DFT results

According to rev-vdW-DF2, the band of the bend of OH bonded to La and Si (mixed with the Si-O stretch of OH bonded to La and Si; the 2nd highest in wavenumber of 3 such; one mode per cell) at the reacting site after the step La-O-H* + HfCl4 → La-O-HfCl3* + HCl (earlier: LaCp3 binds at O-H and loses Cp as CpH, then H2O replaces the grafted group's Cp with OH, releasing CpH (twice)) on alpha-cristobalite SiO2 (101) surface carrying 4.9 × 10¹⁴ single silanols/cm² (cell area 1.6 nm²) (remark: not checked against measurements; the product may have lower forms) has an infrared intensity (per cell, field normal to the surface) of 2.3 km/mol.
According to r2SCAN+rVV10, the band of the bend of SiH bonded to three Si (2 modes per cell) beside the reacting site before the step SiH2Cl2(g) → SiH2Cl* + Cl* (at two neighbouring top atoms (bare Si and bare Si)) on otherwise H-saturated Si(111) surface (cell area 1.2 nm²) (remark: not checked against measurements) has an infrared intensity (per cell, field normal to the surface) of 0.0 km/mol.